First-principles data

rev-vdW-DF2 run on Al(CH3CH(CH2)CH3)3I adsorbed on Al/Cu-terminated η2-CuAl(001) (axes b < c < a) (remark: this method missed its lab check) finished: energy of formation from Al(s), CH4(g), HI(g) and H2(g) = 4.68 eV
harmonic transition-state theory on r²SCAN+rVV10//rev-vdW-DF2 run on CH2CCHCC(a) → CHCCHCC(a) + H(a) on the Al-terminated (100) face of NiAl (remark: the same calculation in rev-vdW-DF2 missed its lab check on barriers) finished: log10 k_fwd (s⁻¹) at 200 °C = 4.4, log10 k_fwd (s⁻¹) at 300 °C = 6.1, log10 k_fwd (s⁻¹) at 400 °C = 7.2, log10 of the backward rate constant in site⁻¹ s⁻¹ at 300 °C and unit coverages = 1.9
HSE06 hybrid DFT run on ZB indium(III) phosphide, oxygen-for-phosphorus substitution paired with a vacant indium site, charge -1, spin 1/2, about Cs symmetry, nucleus: In with 4 P at 2.53 to 2.60 Å, 6.36 Å from the atom with the most spin, mean of 2 alike (remark: the isotropic part lacks core polarization) finished: ¹¹⁵In HFC tensor principal value closest to zero = 30.1 MHz, principal ¹¹⁵In hyperfine coupling constant of intermediate magnitude = 30.6 MHz, largest-magnitude principal component of the indium-115 hyperfine interaction = 41.9 MHz
r²SCAN molecular dynamics run on α-quartz SiO2(0001) with 9.7 geminal silanols per nm² after 9.7 OH per nm² were exchanged for F, one impact of a neutral 50 eV Ar atom, incident along the surface normal, aim point 0.1 Å from the topmost Si, trajectory 0.91 Å from F (1.3 Å above the top) and 0.10 Å from a top Si, T = 0 K, depth measured down from the topmost host atom (negative above) (remark: one trajectory, not a mean) finished: shortest projectile–atom distance in the 0.8 fs snapshot = 3.25 Å, shortest projectile–atom distance in the 5 fs snapshot = 2.63 Å, shortest projectile–atom distance in the 9.2 fs snapshot = 2.05 Å, shortest projectile–atom distance in the 13.4 fs snapshot = 1.59 Å, shortest projectile–atom distance in the 19 fs snapshot = 1.65 Å, shortest projectile–atom distance in the 24.9 fs snapshot = 1.55 Å
HSE06 hybrid DFT run on monoclinic zirconium dioxide, platinum-for-zirconium substitution, total magnetic moment 1 μB for q = +1 and 0 μB for q = 0 finished: donor level (+1/0) above Ev = 0.89 eV, donor level (+1/0) below Ec = 4.40 eV
r²SCAN+rVV10 run on β-Si3N4(0001) with 6.0 × 10¹⁴ Si-H and 6.0 × 10¹⁴ NH cm⁻², etch step (*N)2(*NH)SiH + HCl(g) → (*N)2(*NH)SiCl + H2(g) (HCl replacing H), 1.50 nm² surface cell finished: ZPE correction to the activation energy from the adsorbed state = -0.01 eV, ΔE_ZPE of the transition state vs. separated reactants = 0.03 eV, ZPE correction to the reactant adsorption energy = 0.05 eV, zero-point energy correction to the reaction energy from separated reactants to separated products = -0.11 eV
ωB97M-V/C-PCM//B3LYP-D4 run on scission of the Sn-O bond of Sn(CH3)2(OH)-OSn(OH)2CH3 by OH⁻ in aqueous medium, with Sn(CH3)2(OH)-OSn(OH)2CH3 a cluster model of a tin-oxo resist, 3 more waters included explicitly, 1 mol dm⁻³ etchant, proceeds by hydrolysis (remark: this method missed its lab check; rough, as its top isn't a saddle; the metal has fewer neighbors than in many solids, so may react far more easily than its film; the metal may hold too few waters; ωB97M-V's barriers on metals are below measured ones; forms with a further bridge, which can be much lower, were left out) finished: Δ‡G at 25 °C (greatest increase from the reactants or any preceding local minimum) = 18.6 kJ/mol, log10 k (Eyring, per bond, k in s⁻¹, 25 °C, 1 M etchant) = 9.5
LAK on r²SCAN geometries run on heavily magnesium-doped 3C-SiC (F-43m) with 1.56% silicon-site substitution (7.6×10²⁰ cm⁻³), periodic dopants in the neutral charge state, lattice vectors of the r2SCAN-relaxed undoped host, spin-orbit effects omitted (remark: not checked against measurements; the valence band edge is ill-defined) finished: calculated average energy above EV of the second-lowest minority-spin defect band in the gap = 0.57 eV, calculated lower edge of the second-lowest minority-spin impurity band in the band gap relative to the VBM = 0.50 eV, calculated top of the second-lowest in-gap impurity band (minority spin) vs. VBM = 0.62 eV, electron occupancy of the next-to-lowest minority-spin impurity band in the gap = 3 %, percentage of the second-lowest minority-spin in-gap impurity band on Mg = 5 %, percentage of the second-lowest-energy minority-spin dopant-induced gap band residing on atoms next to magnesium = 44 %
a collision-limit estimate on PBE0-D3(BJ) run on the gas-phase reaction TaF5(NH3) → TaF5 + NH3 (remark: not checked against measurements) finished: log10 k∞ (s⁻¹), upper bound, 200 °C = 3.3, log10 k∞ (s⁻¹), upper bound, 300 °C = 5.6, log10 k∞ (s⁻¹), upper bound, 400 °C = 7.2
RPBE on r²SCAN+rVV10 geometries run on short-circuited Ir(111)/Hf0.5Zr0.5O2(111)/Ir(111) capacitor with the film in the ferroelectric Pca2_1 phase, 6 cation planes thick, ordered alloy, fcc Ir strained to fit the film, abrupt single-domain model, polarization counted from cubic fluorite, with 1/2 F added for each outermost cation at its top interface, polarized toward the top interface (remark: not checked against measurements; includes any change in the interface's reconstruction) finished: energy change from the stoichiometric interface (relative to F2 at 0 K, uncorrected) = -2.61 eV per F added
rev-vdW-DF2 run on solid Cd(C12H28NP2Te2)2 (C12H28NP2Te2 has SMILES CC(C)P(=[Te])(N=P([Te-])(C(C)C)C(C)C)C(C)C), molecular crystal, space group P-1, Z = 4 in the primitive cell finished: d_avg(Cd–Te) = 2.843 Å, minimum intermolecular C–H distance = 2.55 Å, shortest intermolecular H···H distance = 2.00 Å, minimum intermolecular Te–H distance = 2.82 Å
optB88-vdW//rev-vdW-DF2 run on reaction MoH2Cp2* → MoHCp2* + H* on Mo(321) precovered with 10.8 O per nm², surface cell area 1.67 nm² (remark: the same calculation in rev-vdW-DF2 missed its lab check on clean surfaces' barriers; no saddle, as the path falls straight to the products) finished: Ea,app along the proposed path (gas-phase reactant as reference) = -1.38 eV